DFT results

With harmonic transition-state theory on rev-vdW-DF2, we obtain for the surface reaction N2H4(ads) → 2 NH2(ads) on Mo(110) with 1.7 preadsorbed Cp ligands per nm² (surface cell area 1.75 nm²) (remark: this method missed its lab check on clean surfaces' barriers) a base-10 logarithm of the forward reaction rate constant in s⁻¹ at 200 °C of 11.7, a base-10 logarithm of the forward reaction rate constant in s⁻¹ at 300 °C of 12.0, a base-10 logarithm of the forward reaction rate constant in s⁻¹ at 400 °C of 12.3 and a lg(k_rev/s⁻¹) at 300 °C, site-normalised, unit coverages of -13.2.
With harmonic transition-state theory on rev-vdW-DF2, we obtain for the reaction Ru(EtCp)(dmpd)* + H* → Ru(dmpd)* + EtCpH* on Ru(10-15) (EtCpH: 1-ethylcyclopentadiene, dmpd: 2,4-dimethylpentadienyl) (remark: this method missed its lab check on barriers; the path may rise further; the barrier may be far too high, as the path may not begin at the reactant's lowest pose; only an estimate, as no saddle converged) a base-10 logarithm of the per-site forward rate constant in s⁻¹ at 200 °C and unit coverages of -5.3, a base-10 logarithm of the per-site forward rate constant in s⁻¹ at 300 °C and unit coverages of -2.1, a base-10 logarithm of the per-site forward rate constant in s⁻¹ at 400 °C and unit coverages of 0.1 and a lg(k_rev/s⁻¹) at 300 °C, site-normalised, unit coverages of -13.1.